Q: What does r2SCAN+D3(BJ)-ATM give for Sr6Te3S2Se (C2, #5)?
A: The formation enthalpy is -2.24 eV atom⁻¹.

Q: What does PBEsol give for TaHfB4 (P6/mmm, #191)?
A: The formation enthalpy is -0.91 eV atom⁻¹.

Q: What does r2SCAN give for PtCu2Al (P4/mmm)?
A: The formation enthalpy is -0.51 eV atom⁻¹.

Task: estimate the LDA result for Cu3O (P6322, #182).
Answer: formation enthalpy -0.24 eV atom⁻¹

Q: What does LDA give for Mg2TeO5 (Cmcm, #63) (remark: doubtful: it includes the strain energy of another functional's geometry)?
A: The formation enthalpy is -2.17 eV atom⁻¹.

Q: What does r2SCAN give for vacancy-ordered double perovskite WRb2Cl6 (Fm-3m, #225)?
A: The formation enthalpy is -1.58 eV atom⁻¹.
When WRb2Cl6 (Fm-3m) is measured, the formation enthalpy is -1429 kJ/mol (single crystal, 298 K).

Task: estimate the MS0 result for Sn2TeSe5S (Cm) (remark: doubtful: it includes the strain energy of another functional's geometry).
Answer: formation enthalpy -0.22 eV atom⁻¹

Q: What does PET-OMAD-S (machine-learned potential) give for AgYBaSTe2 (Cmcm, #63)?
A: The formation enthalpy is -1.40 eV atom⁻¹.

Task: estimate the HSE06 result for HgCd5S4Te2 (P1, #1).
Answer: formation enthalpy -0.62 eV atom⁻¹

Q: What does HSE06 give for AlTa6Ge (Pm-3, #200) (remark: doubtful: it includes the strain energy of another functional's geometry)?
A: The formation enthalpy is -0.20 eV atom⁻¹.

Task: estimate the r2SCAN result for PbGe (Imm2, #44).
Answer: formation enthalpy 0.19 eV atom⁻¹

Q: What does vdW-DF3-opt2 give for CsIn4Cl5 (I4/m)?
A: The formation enthalpy is -1.19 eV atom⁻¹.